Calculated properties

r2SCAN meta-GGA gives Mo substituting for Zn (MoZn) in Zn$_2$SnO$_4$ (No. 91) (4a site, CN = 6 (O), d$_{avg}$ = 2.13 Å) a Bader charge on Mo for defect charge state q = +4 of 2.83 e, a Bader charge on Mo for defect charge state q = +3 of 2.58 e, a Bader charge on Mo for defect charge state q = +2 of 2.28 e and a Bader charge on Mo for defect charge state q = +1 of 1.90 e.
r2SCAN on PBEsol geometries gives randomly placed Ar atoms on Ta sites in Ta (Im-3m) (6.0 per 100 lattice sites) (remark: many defects may have changed form on relaxing) a density of states at the Fermi level of 1.0 states/(eV atom).
HSE06 on r2SCAN geometries gives an O atom (bonded to 3 In and 1 Zn; 3.97 Å from the defect) at interstitial H (charge -1; as H on metal; nearest metals Ga at 1.7 Å, In at 1.9 Å, Zn at 2.8 Å, Zn at 2.9 Å and Zn at 3.2 Å) in a-In–Ga–Zn–O with cation ratio In:Ga:Zn = 1:1:2 (remark: such values missed their lab check; a learned potential made the glass; usually not the lowest form at this charge) an oxygen-17 quadrupolar coupling C_Q of -1.93 MHz.
r2SCAN on HSE06 geometries predicts that Ag substituting for Zn next to F substituting for O (AgZn–FO) in zincite (ZnO) (charge +1, spin 1/2, about Cs symmetry, nucleus: O with 4 Zn at 1.94 to 2.04 Å, 3.04 Å from the atom with the most spin) (remark: in a test radical the isotropic part was over 25% off the all-electron value) has an isotropic ¹⁷O hyperfine constant A$_{iso}$ of -11.5 MHz and an anisotropic part b of the ¹⁷O hyperfine interaction (A∥ = a$_{iso}$ + 2b) of -2.24 MHz.
r2SCAN ΔSCF on r2SCAN+rVV10 geometries predicts that a C atom (in C2H6Al; bonded to 3 H and Al, and to Ti of the surface) of reacted AlHMe2 (split into C2H6Al (on Si and Ti) and H (on Si and Ti)) on TiSi$_2$(001) (Strukturbericht C54, clean surface) (coverage = 0.64/nm2) (remark: not checked against measurements; the thin slab distorts; the surface is metastable, as it has a lower form; other products may be lower) has a core-level C 1s binding-energy shift (relative to C bonded to 3 H and Al in gaseous AlHMe2, after adding the adsorbate-free surface's work function) of -1.59 eV, an initial-state part of the C 1s shift (relative to C bonded to 3 H and Al in gaseous AlHMe2, after adding the adsorbate-free surface's work function) of 1.00 eV and a final-state (screening) part of the C 1s shift (relative to C bonded to 3 H and Al in gaseous AlHMe2, after adding the adsorbate-free surface's work function) of -2.59 eV.
binary-encounter-Bethe (BEB) theory on Hartree-Fock orbitals with an ωB97M-V threshold predicts that gaseous SiCl3(hmds) (name: (bis(trimethylsilyl)amino)trichlorosilane) (remark: not checked against measurements) has an E(σ$_{max}$) for electron-impact ionization of 73 eV.
harmonic transition-state theory on rev-vdW-DF2 gives the reaction Ir(hfac)(CO)2* → Ir(CO)2* + hfac* on Ir(111) precovered with 7.4 Si per nm² (1.61 nm² cell, hfac: hexafluoroacetylacetonate) (remark: this method missed its lab check on clean surfaces' barriers; only an estimate, as no saddle converged; may be too fast, as any rise to the separated fragments isn't counted) a log10 of the reaction probability per gas-surface collision at 300 °C of 0.0.
ωB97X-D3(BJ) gives the gas-phase oxidative addition NbCp(CO)3 + CH3CH2I → Nb(C2H5)CpI(CO)3 a Hirshfeld partial charge on the Nb atom of the first reactant of 0.40 e, a r(C-I) for the reacting bond of reactant 2 of 2.13 Å, a Mayer bond order of the reacting C-I bond in the second reactant of 1.03 and a partial atomic charge (Hirshfeld) on the reacting carbon of the second reactant of -0.08 e.
harmonic transition-state theory on r2SCAN+rVV10//rev-vdW-DF2 gives the reaction CH3CH2I* → CH2CH2I* + H* on Mo(110) precovered with 1.8 CH2CHCHCH2 per nm² (1.12 nm² cell) (remark: the same calculation in rev-vdW-DF2 missed its lab check on clean surfaces' barriers; an adsorbed state may be short-lived; the layer has a lower arrangement that the search missed; the saddle is mainly another motion than the bond's breaking; further bonds break past the saddle) a log10(k$_{rev}$/s⁻¹) at 300 °C, per site at unit coverages of 6.1.
r2SCAN+rVV10 predicts that cubic zinc-blende Zn$_{0.67}$Mg$_{0.33}$O with 16.7% of the cations substituted by Ca (σ = 0, single SQS configuration, Zn$_{24}$Mg$_{16}$Ca$_8$O$_{48}$) has an effective coordination of O atoms of 3.8 and a mean bond length around O of 1.997 Å.
r2SCAN meta-GGA predicts that ZnTe (F-43m) at a substitutional P doping level of 2.8×10²⁰ cm⁻³ (Te-site dopant fraction x = 1.56%) (ordered neutral dopants, lattice constants fixed at pristine r2SCAN+rVV10 values) (remark: not checked against measurements) has a Δ(E$_V$ − E$_F$) due to SOC for the undoped host with rigid bands at the same hole concentration p of 0.095 eV.
HSE06 on r2SCAN geometries predicts that an O atom (bonded to 2 Ga and 1 Zn; 2.42 Å from the defect) at interstitial H (charge -1; as a hydroxyl; nearest metals Zn at 2.3 Å, Zn at 2.4 Å, Ga at 2.6 Å, Zn at 2.8 Å and Ga at 3.1 Å) in a-In–Ga–Zn–O with cation ratio In:Ga:Zn = 1:2:1 (remark: such values missed their lab check; a learned potential made the glass; metals trap two of the electrons, and in HSE06 such forms are almost never as stable as charge +1) has an oxygen-17 quadrupolar coupling C_Q of 6.27 MHz.
r2SCAN+rVV10 predicts that the band of the O-H stretch of hydrogen-bonded OH bonded to Si (mixed with the antisymmetric C-H stretch of CH3 bonded to N; C-H stretch of CH3 bonded to N; the lower in wavenumber of 2 such; one mode per cell) at the reacting site before the step O-Mo(NMe2)3* → O-MoH(NMe2)2* + MeN=CH2 (earlier: Mo(NMe2)4 binds at O-H and loses NMe2 as HNMe2) on α-cristobalite SiO$_2$(101) surface with 4.9 single silanol groups per nm² (slab model with a cell area of 1.6 nm²) (remark: not checked against measurements) has an IR band intensity per simulation cell (electric field along the surface normal) of 350 km/mol.
rev-vdW-DF2 predicts that an ordered monolayer of the amine C8H19N (R-NH2 → RNH2*, R = octyl) on bare (111)-oriented gold surface (5.49 molecules per square nanometre, with 2 in the computational cell) (remark: this kind of calculation missed its lab check; such changes were mostly too negative; without the herringbone reconstruction; not every molecule is bonded to the surface) has a WF shift vs. uncoated substrate of -2.13 eV.
HSE06 on r2SCAN geometries gives an O atom (bonded to 1 In, 1 Ga and 1 Zn; 2.67 Å from the defect) at interstitial H (charge +1; as a hydroxyl; nearest metals Ga at 2.4 Å, Ga at 2.4 Å, Zn at 2.4 Å, Ga at 2.8 Å and Zn at 3.1 Å) in a-In–Ga–Zn–O with cation ratio In:Ga:Zn = 1:4:1 (remark: such values missed their lab check; a learned potential made the glass) an oxygen-17 quadrupolar coupling C_Q of 5.27 MHz.
HSE06 hybrid DFT predicts that carbon interstitial near the interface of nitrided SiO$_2$ on polar 4H-SiC surfaces (5.6 Å into the amorphous SiO2 from interface 1, the Si face, (0001), of 4H-SiC against nitrided SiO2, bonded to 1 O + 1 Si at charge +2, bonded to 1 O + 2 Si at charge -1, Fermi level at the VBM of 4H-SiC, against graphite) (remark: one site in one model; includes a wider rearrangement of the stack; not converged with the cell's size; not checked against measurements) has a formation energy of the defect with charge q = +2 of 4.91 eV.